Task: estimate the r2SCAN+rVV10//rev-vdW-DF2 result for Mo((CH3)3CN)2(N(CH3)2)2* → Mo((CH3)3CN)2(N(CH3)2)* + N(CH3)2* on Mo(110) at an Al precoverage of 14.3 nm⁻² (slab cell with a surface area of 1.75 nm²) (remark: the same calculation in rev-vdW-DF2 missed its lab check on clean surfaces' barriers).
Answer: energy barrier for the surface reaction from the adsorbed initial state 0.18 eV, transition-state energy relative to the gas-phase reactant -2.37 eV and change in transition-state energy from the clean surface, with both energies relative to the gas 2.17 eV

Q: What does optB88-vdW//rev-vdW-DF2 give for the reaction Ru(C2H5)Cp(CO)2* → Ru(C2H5)(CO)2* + (Cp)* on Ru(0001) precovered with 5.0 O per nm² (1.59 nm² cell) (remark: the same calculation in rev-vdW-DF2 missed its lab check on clean surfaces' barriers; the barrier may be too high, as the path starts above the reactants' lowest state; DFT didn't follow the whole path)?
A: The energy barrier for the surface reaction from the adsorbed initial state is 1.14 eV and the transition-state energy relative to the gas-phase reactant is -1.02 eV.

Task: estimate the optB88-vdW//rev-vdW-DF2 result for the SiH2I2* → SiHI2* + H* step on CoSi2(111) with Si termination and 3.4 EtCp per nm² preadsorbed (slab cell with a surface area of 1.49 nm²) (remark: the same calculation in rev-vdW-DF2 missed its lab check on clean surfaces' barriers; the layer has a lower arrangement that the search missed; the barrier may be too low, as DFT didn't follow the whole path).
Answer: energy barrier for the surface reaction from the adsorbed initial state 1.68 eV and transition-state energy relative to the gas-phase reactant 1.03 eV

Task: estimate the optB88-vdW//rev-vdW-DF2 result for the reaction Cu(dmap)2* → Cu(dmap)* + dmap* on Al-terminated θ-CuAl2(001) (dmap: 1-dimethylamino-2-propoxide) (remark: the same calculation in rev-vdW-DF2 missed its lab check; a bond is so stretched that an adsorbate may be little more than its pieces).
Answer: energy barrier for the surface reaction from the adsorbed initial state 0.15 eV

Q: What does r2SCAN+rVV10//rev-vdW-DF2 give for the reaction AlH(CH3)2* → AlH(CH3)* + CH3* on the Al/Sc termination of Al3Sc(111) precovered by Cp at 3.0 per nm² (slab cell with a surface area of 2.03 nm²) (remark: the same calculation in rev-vdW-DF2 missed its lab check on clean surfaces' barriers; the surface itself rearranges; may include a further rebuilding of the surface)?
A: The energy barrier for the surface reaction from the adsorbed initial state is 0.71 eV, the reverse reaction barrier with respect to separately adsorbed products is 1.00 eV and the transition-state energy relative to the gas-phase reactant is -0.67 eV.

Q: What does RPBE//rev-vdW-DF2 give for (CH3)3CNH2* → CH3C(CH2)(CH3)NH2* + H* on Rh(111) already carrying 7.9 × 10¹⁴ CO/cm² (slab cell with a surface area of 1.01 nm²) (remark: the reactant is unbound in this method, so this means little)?
A: The energy barrier for the surface reaction from the adsorbed initial state is 0.94 eV.

Task: estimate the r2SCAN+rVV10//rev-vdW-DF2 result for the reaction HfCpCl2* → HfCpCl* + Cl* on Hf/N-terminated HfN(100) (remark: the same calculation in rev-vdW-DF2 missed its lab check).
Answer: energy barrier for the surface reaction from the adsorbed initial state 0.44 eV

Task: estimate the optB88-vdW//rev-vdW-DF2 result for cyclo[CH2CH2CH2CH2CH]* → cyclo[CH2CH2CH2CHCH]* + H* on Cu(111) (remark: the same calculation in rev-vdW-DF2 missed its lab check).
Answer: energy barrier for the surface reaction from the adsorbed initial state 0.65 eV

Task: estimate the RPBE//rev-vdW-DF2 result for dissociation of adsorbed Si2H6 into 2 adsorbed SiH3 on the Si-terminated NiSi2(111) surface precovered with 15.6 Si per nm² (slab cell with a surface area of 1.15 nm²) (remark: the reactant is unbound in this method, so this means little).
Answer: energy barrier for the surface reaction from the adsorbed initial state 1.29 eV

Task: estimate the rev-vdW-DF2 result for the dissociation of adsorbed CH2CHCH into adsorbed CHCHCH and H on Si/Ti-terminated C54 TiSi2(131) (a < b < c setting) (remark: this method missed its lab check).
Answer: energy barrier for the surface reaction from the adsorbed initial state 0.68 eV

Task: estimate the optB88-vdW//rev-vdW-DF2 result for the reaction Al(CH3)2Cl* → Al(CH3)Cl* + CH3* on Al-terminated RuAl(100) precovered with 1.9 dmbd per nm² (1.61 nm² cell, dmbd: 2,3-dimethylbutadiene) (remark: the same calculation in rev-vdW-DF2 missed its lab check on clean surfaces' barriers).
Answer: energy barrier for the surface reaction from the adsorbed initial state 0.80 eV and transition-state energy relative to the gas-phase reactant -0.84 eV

Q: What does rev-vdW-DF2 give for the reaction CH3C(CH2)CH3* → CH3C(CH2)CH2* + H* on Al/Cu-terminated η2-CuAl(001) (axes b < c < a) (remark: this method missed its lab check)?
A: The energy barrier for the surface reaction from the adsorbed initial state is 1.24 eV and the transition-state energy relative to the gas-phase reactant is 0.11 eV.

Task: estimate the r2SCAN+rVV10//rev-vdW-DF2 result for the reaction Ir(Me-amd)(CO)2* → Ir(CO)2* + Me-amd* on Ir(111) precovered with 15.5 Zn per nm² (1.61 nm² cell, Me-amd: N,N'-dimethylacetamidinate) (remark: the same calculation in rev-vdW-DF2 missed its lab check on clean surfaces' barriers; DFT didn't follow the whole path).
Answer: energy barrier for the surface reaction from the adsorbed initial state 0.36 eV, transition-state energy relative to the gas-phase reactant -1.41 eV and change in transition-state energy from the clean surface, with both energies relative to the gas 2.30 eV

Q: What does r2SCAN+rVV10//rev-vdW-DF2 give for the reaction TiBr4* → TiBr3* + Br* on Al-terminated γ-TiAl(110) precovered with 8.8 CH3 per nm² (slab cell with a surface area of 1.37 nm²) (remark: the same calculation in rev-vdW-DF2 missed its lab check on clean surfaces' barriers; the surface itself rearranges; the energy of spin polarization is rev-vdW-DF2's; the layer rearranges into a lower form than its reference; counts from the reactant's rearranged layer; the top may be too high, as its layer is in a higher form than the reactant's; the search may have missed a lower arrangement of the layer; may include a further rebuilding of the surface; the layer is metastable; only an estimate, as no saddle converged; the slab's lower magnetic state isn't used)?
A: The energy barrier for the surface reaction from the adsorbed initial state is 0.84 eV.

Q: What does optB88-vdW//rev-vdW-DF2 give for the dissociation of Co(CO)4* into Co(CO)3* and CO* on the Co/Si-terminated CoSi(100) surface precovered with 13.7 Si atoms per nm² (slab cell with a surface area of 1.17 nm²) (remark: the same calculation in rev-vdW-DF2 missed its lab check on clean surfaces' barriers; the surface itself rearranges; the saddle has no imaginary mode on a rigid slab)?
A: The energy barrier for the surface reaction from the adsorbed initial state is 0.23 eV.

Q: What does optB88-vdW//rev-vdW-DF2 give for the AlH(dmap)* → AlH* + dmap* step on the Al-terminated (100) facet of NiAl (dmap: 1-dimethylamino-2-propoxide) (remark: the same calculation in rev-vdW-DF2 missed its lab check)?
A: The energy barrier for the surface reaction from the adsorbed initial state is 1.18 eV.

Q: What does r2SCAN+rVV10//rev-vdW-DF2 give for the reaction N2* → 2 N* on Si-terminated NbSi2(10-12) precovered with 5.9 N per nm² (slab cell with a surface area of 1.53 nm²) (remark: the same calculation in rev-vdW-DF2 missed its lab check on clean surfaces' barriers; the surface itself rearranges; the layer rearranges into a lower form than its reference; counts from the reactant's rearranged layer)?
A: The energy barrier for the surface reaction from the adsorbed initial state is 0.88 eV and the reverse reaction barrier with respect to separately adsorbed products is 2.08 eV.

Task: estimate the optB88-vdW//rev-vdW-DF2 result for SiF3CH3_ad → CH3_ad + SiF3_ad on NiSi(010) (Ni/Si-term., b < a < c) (remark: the same calculation in rev-vdW-DF2 missed its lab check; only an estimate, as no saddle converged).
Answer: energy barrier for the surface reaction from the adsorbed initial state 1.04 eV and transition-state energy relative to the gas-phase reactant 0.68 eV

Task: estimate the optB88-vdW//rev-vdW-DF2 result for CH2CHCH(ads) → CHCHCH(ads) + H(ads) on Al-terminated Ni2Al3(10-11) (remark: the same calculation in rev-vdW-DF2 missed its lab check).
Answer: energy barrier for the surface reaction from the adsorbed initial state 1.07 eV

Q: What does optB88-vdW//rev-vdW-DF2 give for the elementary step Ta(CH3)3Cl2* → Ta(CH2)(CH3)2Cl2* + H* on the Si termination of TaSi2(10-12) at 17.7 nm⁻² Ta precoverage (slab cell with a surface area of 1.53 nm²) (remark: the same calculation in rev-vdW-DF2 missed its lab check on clean surfaces' barriers; the surface itself rearranges; it may split as it lands; the layer has a lower arrangement that the search missed)?
A: The energy barrier for the surface reaction from the adsorbed initial state is 0.45 eV.

Q: What does RPBE//rev-vdW-DF2 give for the reaction SiBr3* → SiBr2* + Br* on Mo/Si-terminated tetragonal MoSi2(110)?
A: The energy barrier for the surface reaction from the adsorbed initial state is 0.11 eV.

Task: estimate the optB88-vdW//rev-vdW-DF2 result for the reaction ZrCpCl3* → ZrCl3* + (Cp)* on Al-terminated D023-ZrAl3(110) (remark: the same calculation in rev-vdW-DF2 missed its lab check; DFT didn't follow the whole path).
Answer: energy barrier for the surface reaction from the adsorbed initial state 1.25 eV and transition-state energy relative to the gas-phase reactant -0.41 eV

Task: estimate the optB88-vdW//rev-vdW-DF2 result for WF6* → WF5* + F* on the Si-terminated tetragonal WSi2(112) surface with 3.2 N(CH3)2/nm² preadsorbed (slab cell with a surface area of 1.24 nm²) (remark: the same calculation in rev-vdW-DF2 missed its lab check on clean surfaces' barriers).
Answer: energy barrier for the surface reaction from the adsorbed initial state 0.31 eV

Q: What does r2SCAN+rVV10//rev-vdW-DF2 give for the reaction Ti(CH3)(NH3)Cp2* → Ti(CH3)Cp2* + NH3* on N/Ti-terminated TiN(100) (remark: the same calculation in rev-vdW-DF2 missed its lab check)?
A: The energy barrier for the surface reaction from the adsorbed initial state is 0.30 eV.